zinc-doped wurtzite BeO (4.17% of cation sites), cell and ions relaxed to zero stress, one Be46Zn2O48 SQS cell, single ferroelectric domain | DFT (PBEsol) (remark: not checked against measurements) | e33 piezoelectric coefficient: 0.41 C/m² | e31 piezoelectric coefficient: -0.25 C/m² | e15 piezoelectric coefficient: -0.10 C/m² | effective piezoelectric stress coefficient e31,f of a clamped film: -0.33 C/m²
amorphous oxide with a metal composition of In:Ga:Zn = 2:2:1, O atom (bonded to 1 In, 1 Ga and 1 Zn; 2.85 Å from the defect) at interstitial H (charge -1; as H on metal; nearest metals Ga at 1.7 Å, Zn at 1.7 Å, In at 3.0 Å, Ga at 3.0 Å and In at 3.2 Å) | LAK on r2SCAN geometries (remark: such values missed their lab check; a learned potential made the glass; usually not the lowest form at this charge; includes a lasting rearrangement of the glass; the sign means little, as η is near 1) | ¹⁷O NMR quadrupolar coupling parameter C_Q: -4.67 MHz
lanthanum-doped wurtzite Al0.75Sc0.25N (4.17% of cation sites), unstressed, one Al34Sc12La2N48 SQS, uniform polarity inversion across the flat-layer hexagonal state | r2SCAN+rVV10 | mean anion displacement relative to the cations: 1.117 angstrom | path-averaged Z* per anion: -2.98 e
W(110) (clean surface), reaction AlCl3 → AlCl2* + Cl* at a full inhibitor layer of aniline (bound by aniline → C6H6N* + ½ H2; 2.0 per nm²), less one molecule per cell,, in-plane cell area 1.48 nm², pressure of the gas 10 Pa | transition-state theory on rev-vdW-DF2//r2SCAN+rVV10 (remark: not checked against measurements; the product can fall back, so it assumes a further step that takes 1 s; with estimated vibrations) | log10 of the net rate per site in s⁻¹ at 150 °C, ignoring competing reactions: 3.0 | log10 of the net rate per site in s⁻¹ at 250 °C, ignoring competing reactions: 2.5 | log10 of the net rate per site in s⁻¹ at 350 °C, ignoring competing reactions: 2.1
a free-standing (110) film of 6 cation layers cut from tetragonal (P42/nmc) HfO2, indexed on a 3.6 × 3.6 × 5.2 Å cell, with 1 × (O replaced by 2 Cl) on each face per 26 Å² cell | LDA on r2SCAN+rVV10 geometries (remark: not checked against measurements; the film left that phase as it relaxed, and what it became depends on the search; the bare film was held to its symmetry) | formation energy of the Cl-substituted slab from the clean slab and HCl with loss of H2O, per O replaced by 2 Cl (negative if favourable): -2.415 eV
the gas-phase dissociative ionization e⁻ + Zr(NHMe)(OMe)3 → Zr(NHMe)(OMe)2 + OCH3⁺ (rearranged) + 2 e⁻ | ωB97M-V//ωB97X-D3(BJ) (remark: not checked against measurements) | minimum energy thermochemically required for the reaction at 0 K: 11.99 eV
gaseous V(OH)4, name: tetrahydroxovanadium | ωB97M-V//ωB97X-D3(BJ) | ΔE_relax (cation, neutral geometry → cation geometry): -0.73 eV | E(anion, optimized) − E(anion, neutral geometry): -0.84 eV
gas-phase reaction WO(NH2)4 → WO(NH2)3 + NH2 | PBE0-D3(BJ) (remark: not checked against measurements) | ΔH_diss(298 K) of the bond: 281.2 kJ/mol | ΔrS(298 K, 1 bar): 183 J/(mol K)